Computed values

When bare, smooth B20-PtAl (110) facet ending in an aluminum layer (terminated with the top layer 0.65 Å above the next (Al/Pt) layer, (1×1) surface cell) is calculated with r2SCAN + Boltzmann transport (remark: this method missed its lab check on pure metals; leaves out conduction by topological surface states), the drift-momentum loss fraction 1 − p on electron scattering (specular = 0) is 0.329, the resistivity size-effect coefficient per surface, Δρ × t, thick-film limit, average over current directions is 22.02 μΩ cm nm, the surface-scattering contribution to the resistivity–thickness product per surface, thick-film limit, current along [001] is 17.82 μΩ cm nm, the surface-scattering contribution to the resistivity–thickness product per surface, thick-film limit, current along [1$\bar{1}$0] is 26.29 μΩ cm nm, the pre-relaxation diffuseness 1 - p of electron scattering (0 if perfectly specular) is 0.329 and the (ρ$_{film}$ − ρ$_0$)·t/2 for a thick film with two identical, totally diffuse surfaces is 66.98 μΩ cm nm. When clean and atomically smooth fcc Ir(111) surface (primitive 2D unit cell of the surface) is calculated with r2SCAN + Boltzmann transport (remark: this method missed its lab check), the drift-momentum loss fraction 1 − p on electron scattering (specular = 0) is 0.509, the dρ/d(1/t) per surface in the thick-film limit is 2.98 μΩ cm nm, the pre-relaxation diffuseness 1 - p of electron scattering (0 if perfectly specular) is 0.506 and the (ρ$_{film}$ − ρ$_0$)·t/2 for a thick film with two identical, totally diffuse surfaces is 5.86 μΩ cm nm. We ran r2SCAN + Boltzmann transport on bare, smooth C40-NbSi$_2$ (10$\bar{1}$0) facet ending in a silicon layer (cut with its top layer 0.66 Å above the next (Si) layer, termination variant 1, primitive surface cell) (remark: this method missed its lab check on pure metals) and found that its drift-momentum loss fraction 1 − p on electron scattering (specular = 0) is 0.316, its resistivity size-effect coefficient per surface, Δρ × t, thick-film limit, average over current directions is 10.24 μΩ cm nm, its surface-scattering contribution to the resistivity–thickness product per surface, thick-film limit, current along [1$\bar{2}$10] is 9.94 μΩ cm nm, its surface-scattering contribution to the resistivity–thickness product per surface, thick-film limit, current along [0001] is 10.50 μΩ cm nm, its pre-relaxation diffuseness 1 - p of electron scattering (0 if perfectly specular) is 0.292 and its (ρ$_{film}$ − ρ$_0$)·t/2 for a thick film with two identical, totally diffuse surfaces is 32.40 μΩ cm nm. When O/NiAl(110), CsCl-type substrate, O coverage of 4.3 atoms/nm² after random deposition and anneal (mean over 2 configurations, 93 Å² surface unit cell) is calculated with r2SCAN + Boltzmann transport (remark: this method missed its lab check on pure metals), the drift-momentum loss fraction 1 − p on electron scattering (specular = 0) is 0.837, the resistivity size-effect coefficient per surface, Δρ × t, thick-film limit, average over current directions is 11.58 μΩ cm nm, the surface-scattering contribution to the resistivity–thickness product per surface, thick-film limit, current along [001] is 7.42 μΩ cm nm and the surface-scattering contribution to the resistivity–thickness product per surface, thick-film limit, current along [1$\bar{1}$0] is 15.77 μΩ cm nm.